compound  space group  case  experiment  method  remark  result
rhombohedral Se  R-3, No. 148  -  band gap = 1.9 eV (rhombohedral (Se6 rings))  HSE06+D3  doubtful: two programs disagree under rev-vdW-DF2  calculated band-gap energy 2.42 eV
LuFeGe<sub>2</sub>  Cmcm, No. 63  (001) biaxial strain, ε = -1.5%  -  MACE-MPA-0 (machine-learned potential)  -  V/N 17.7 Å³ per atom
Sc<sub>6</sub>Ru<sub>4</sub>FeCo  P4/mmm, No. 123  uniaxial [100] strain of +1%  -  r2SCAN  -  calculated band-gap energy 0.00 eV
MnFe<sub>2</sub>Pt<sub>2</sub>Ni<sub>5</sub>  P4mm, No. 99  -  -  PBEsol  -  formation enthalpy -0.02 eV atom⁻¹
Zr<sub>2</sub>NbWS<sub>8</sub>  Imm2, No. 44  -  -  HSE06+D3(BJ)  -  formation enthalpy -1.33 eV atom⁻¹
Au8Ba2Bi3As  Pm  -  -  PBEsol  -  formation enthalpy -0.27 eV atom⁻¹
Mg2V2O7  P-1  +3% biaxial strain in the (001) plane  -  r2SCAN+D3(BJ)  doubtful  effective mass of electrons 6.15 m_0
AuVF<sub>6</sub>  R-3, No. 148  -  -  HSE06  -  calculated band-gap energy 1.41 eV
MoTlF<sub>6</sub>  Fm-3m, No. 225  -  -  LAK  -  magnetic moment 0.12 μ_B/atom
pyrite-type SiN<sub>2</sub>  -  +2.4% uniaxial deformation along [001], cell otherwise fixed  -  HSE06+BSE  -  n<sub>BSE</sub>(589 nm) 2.352
Fe3Ir2Ni5  P3m1  +3% uniaxial strain along [0001]  -  v2-sregTM  -  magnetic moment 1.16 μ_B/atom
InSbF6  C2/m  +3% uniaxial strain along [100]  -  HSE06  -  lattice parameter along the a axis 10.62 Å; unit-cell parameter b 6.011 Å; c lattice constant 6.051 Å; ρ 3.751 g/cm^3; mean nearest-neighbor separation 2.101 Å; shortest bond length from In to its first coordination sphere 2.088 Å